First-principles data

r²SCAN+rVV10 with HSE06 band edges run on Sr2ZnP2 (space group Cmc21), C on P's site, site 4a at 0 0.17 0.72 finished: transition level ε(0/-) measured from the VBM = 0.42 eV, transition level ε(0/-) measured down from the CBM = 1.12 eV
r²SCAN with HSE06 band edges run on heidornite (Na2Ca3B5O8(SO4)2(OH)2Cl), F on the O site (F_O), 8f site at (0.15, 0.14, 0.27) finished: transition level ε(+/-) measured from the VBM = 5.15 eV, transition level ε(+/-) measured down from the CBM = 2.36 eV
r²SCAN+rVV10 with HSE06 band edges run on Rb2TbScTe4 (space group P2/m), Fe on the Sc site (Fe_Sc) (remark: 4f levels left out) finished: transition level ε(0/-) measured from the VBM = 0.72 eV, transition level ε(0/-) measured down from the CBM = 0.99 eV
HSE06 hybrid DFT run on Ga3AlO6 (space group R-3), O vacancy, site 18f at 0.01 0.7 0.12 (remark: further charges may be stable) finished: transition level ε(2+/0) measured from the VBM = 3.34 eV, transition level ε(2+/0) measured down from the CBM = 1.95 eV